Simulation summary

* β-silicon nitride (space group P6$_{3}$/m, No. 176), at a pressure of 8 GPa: GGA-PBEsol lowest optical-branch frequency at the BZ center (negative for an imaginary mode) 167.2 cm^-1
* wurtzite gallium phosphide (space group P6$_{3}$mc, No. 186), uniaxially strained by +2.4% along [11$\bar{2}$0], zero transverse strain: GGA-PBE lowest optical-branch frequency at the BZ center (negative for an imaginary mode) 77.22 cm^-1
* CuAu-ordered Ga2SbAs (space group P-4m2), +2.25% biaxial strain in the (100) plane: GGA-PBEsol lowest optical-branch frequency at the BZ center (negative for an imaginary mode) 62.18 cm^-1
* GaAlN$_{2}$ (space group P3m1, No. 156), under biaxial strain of -3% in the (11$\bar{2}$0) plane, other dimensions fixed: r²SCAN lowest optical-branch frequency at the BZ center (negative for an imaginary mode) 187.0 cm^-1
* Mo$_{3}$WS$_{8}$ (space group P$\bar{6}$m2, No. 187), biaxial ε$_{∥}$ = -1.6%, (0001) plane: GFN1-xTB (tight binding) (remark: doubtful: it relaxed to a cell whose proportions differ from the given one's by over 8%) lowest optical-branch frequency at the BZ center (negative for an imaginary mode) 15.24 cm^-1
* cadmium selenide (CdSe) (space group P6$_{3}$/mmc, No. 194): PET-OMat-S (machine-learned potential) lowest optical-branch frequency at the BZ center (negative for an imaginary mode) 53.38 cm^-1
* Cd2Hg2S3Te (space group P3m1): GGA-PBE lowest optical-branch frequency at the BZ center (negative for an imaginary mode) 20.74 cm^-1
* Mn$_{4}$TiCaSi$_{4}$ (space group C2/m, No. 12): PET-OMat-S (machine-learned potential) lowest optical-branch frequency at the BZ center (negative for an imaginary mode) 116.9 cm^-1